[DFT-r2SCAN] Ti4Hg2C2N in P-3m1: incompressibility = 153 GPa
[DFT-HSE06] gadolinium bismuth oxide Gd3BiO3 in C2/m: calculated energy band gap = 0.8 eV
[r2SCAN+D4] Sb2AsSe2(20-1) surface in C2/m: ionization energy = 4.4 eV
[r2SCANh] Rb31SrLaTi7O32 in P1: net spin moment = 0.0 μ_B/atom
[DFT-r2SCAN] NdMo6As2S6(11-20) surface in R-3: r2SCAN molecular adsorption energy of H2 = -0.44 eV
[DD-RSH-CAM with spin-orbit coupling] cadmium beryllium telluride CdBe4Te5 in C2: offset of the lowest direct gap above the band gap calculated with DD-RSH-CAM = 0.02 eV
[r2SCANh] HfNiGe in F-43m: calculated energy band gap = 1.0 eV
[DFT-HSE06] monoclinic Sr2CdWO6: calculated energy band gap = 4.7 eV
[DFT-r2SCAN] Fe7Co11 intermetallic in P4/mmm: incompressibility = 201 GPa
[r2SCAN+rVV10] nickel indium antimonide NiInSb2 in I-42d, (211)-oriented surface, no spin (remark: perhaps lowered by a distortion): surface energy = 0.4 J/m^2
[DFT-r2SCAN] magnesium platinum tin oxide Mg2PtSn2O8 in C2/m, (100)-oriented surface: surface energy = 0.7 J/m^2
[DFT-r2SCAN] Nd2AgHg3 intermetallic in Fmmm, point defect Vac(Hg)^{0} (remark: 4f moments left out): change in net magnetic moment per vacancy = -0.27 Bohr magnetons
[r2SCAN+rVV10] osmium germanide OsGe2 in Cmce: shear modulus = 86 GPa, E-modulus = 220 GPa
[DFT-r2SCAN] thallium hafnium oxide Tl2HfO3 in Pnma: theoretical density = 9.90 g/cm^3, energy above the convex hull of competing phases = 8 meV/atom, E_coh per atom = 5.40 eV/atom
[DFT-r2SCAN] ordered Rb1.5Li0.5O in C2/m: mean atomic volume = 21 A^3/atom
[r2SCAN+rVV10] KCu2Au3 intermetallic in P6/mmm: incompressibility = 99 GPa
[DFT-r2SCAN] Pt7IrO15F(10-11) surface in P3_1 (remark: may be polar): surface energy = 1.4 J/m^2
[DFT-r2SCAN] TaW2Mo intermetallic in C2/m, (20-1)-oriented surface: surface energy = 3.6 J/m^2
[r2SCAN+rVV10] CsLi2Bi in P-3m1: calculated smallest direct band-gap energy Eg,dir = 0.29 eV
[DFT-r2SCAN] lithium lanthanum nickel germanide Li3La3Ni2Ge in P-62m: theoretical density = 5.48 g/cm^3, energy above the convex hull of competing phases = 69 meV/atom, E_coh per atom = 3.61 eV/atom, N(EF) = 0.61 per eV per atom
[DFT-r2SCAN] NiB32As32 in P-43m: incompressibility = 140 GPa
[DFT-HSE06] Li2Sr2ScAlN4 in P2_1: calculated smallest direct band-gap energy Eg,dir = 3.42 eV, calculated band-gap energy (incl. SOC) = 3.23 eV
[DFT-r2SCAN] sodium yttrium aluminum carbide NaY2Al7C7 in P-6m2: theoretical density = 3.60 g/cm^3, energy above the convex hull of competing phases = 36 meV/atom, E_coh per atom = 5.51 eV/atom
[r2SCAN+rVV10] Ta5Se2 in I4/mmm: theoretical density = 13.42 g/cm^3, energy above the convex hull of competing phases = 0 meV/atom, E_coh per atom = 7.19 eV/atom, N(EF) = 0.59 per eV per atom